reaction Al(N(CH3)2)(CH3)2* → Al(N(CH3)2)(CH3)* + CH3* on Mo(110); harmonic transition-state theory on RPBE//rev-vdW-DF2 (remark: no saddle, as the path falls straight to the products); log10 of the backward rate constant in site⁻¹ s⁻¹ at 300 °C and unit coverages: 7.5; log10 of the fraction of gas-phase collisions with the surface that lead to reaction at 300 °C: 0.0